DFT results

compound & symmetry & theory & result \\
\hline
Ba$_6$Pd$_2$O & P2$_1$/c, #14 & r²SCAN & mean Bader charge on barium atoms 0.89 e; mean Bader charge on palladium atoms -1.91 e; mean Bader charge on oxygen atoms -1.49 e \\
MgCoRhGe & F$\bar{4}$3m, #216 & r²SCAN & mean Bader charge on magnesium atoms 1.61 e; mean Bader charge on cobalt atoms -0.28 e; mean Bader charge on rhodium atoms -1.22 e; mean Bader charge on germanium atoms -0.11 e \\
Sr$_2$CuFeO$_6$ & P4/mmm, #123 & r²SCAN+U & mean Bader charge on strontium atoms 1.64 e; mean Bader charge on copper atoms 1.39 e; mean Bader charge on iron atoms 1.96 e; mean Bader charge on oxygen atoms -1.10 e \\
MgFe$_{11}$O$_{18}$ & P1, #1 & r²SCAN+U & mean Bader charge on magnesium atoms 1.76 e; mean Bader charge on iron atoms 1.91 e; mean Bader charge on oxygen atoms -1.27 e \\